Computed values

We ran r2SCAN+D3(BJ) on a sheet of In2S3 in Cmc21 (1 layer) and found that its VBM depth below vacuum is 7.09 eV. We ran DFT-PBEsol on Ce2GdMn6Si6 in Fmmm, no. 69 and found that its average bond length from Ce to its 16 closest atoms is 3.119 angstrom. We ran DFT-r2SCAN on Mg4MoW3N8 in Imm2 and found that its E_form is -1.11 eV/atom. We ran DFT-r2SCAN on the (010) surface of Ag7Cu2 in P-1 (9.6 Å film) and found that its E_vac − EF is 4.08 eV. We ran mBEEF on YSc3Rh4Te4 in P-43m, no. 215 and found that its mh* (harmonic average over directions) is 0.184 m_e and its energy of mixing ΔE_mix (reference states: ScRhTe and YRhTe, both in space group F-43m) is 10.35 meV/atom. When La4Ge2As in I-42d is calculated with DFT-HSE06, the DOS within ~0.4 eV of EF is 0.633 states/eV per atom. When the (100) surface of SrTe3 in P-421m (3.9 Å film) is calculated with DFT-HSE06, the VBM depth below vacuum is 4.94 eV. We ran DFT-r2SCAN on RbVP2S7 in C2, no. 5 and found that its max. atomic spin moment ms is 1.806 μB. When BiSbTe3 in R3m, no. 160 is calculated with HSE03, the theoretical direct gap Eg,dir is 0.462 eV. When a phosphorus substitutional on tellurium in In3SbTe2 in P-3m1, no. 164 (site fraction 1/8) is calculated with MS-B86bl (remark: doubtful: it includes the strain energy of another functional's geometry), the energy of substitution is 0.90 eV. When Fe5CoPtNi5 in Cm, no. 8 is calculated with EAM (force field), the ΘD (elastic) is 336.5 K. When the Co3Pd (100) surface in I4/mmm, no. 139 (3.6 Å thick film) is calculated with DFT-r2SCAN, the surface formation energy is 2.10 J/m². When Y2Ag2Mg2Ga in Cm, no. 8 is calculated with PET-MAD-S 1.6 (machine-learned potential), the atomic volume is 22.0 Å³/atom. We ran DFT-HSE06 on MnCo4Al5 in P4/mmm, no. 123 and found that its theoretical E_gap is 0.00 eV. We ran PBEsol+SOC on a neutral antimony vacancy defect in pyrochlore Ca2Sb2O7 (44-atom host supercell) and found that its total magnetization of the cell is 4.997 μB, its max. atomic spin moment ms is 0.418 μB and its largest orbital moment magnitude on any atom is 0.006 μB. We ran DFT-PBEsol on Pd4Cu3Al2 in P-3m1, no. 164 and found that its bulk modulus K is 178 GPa.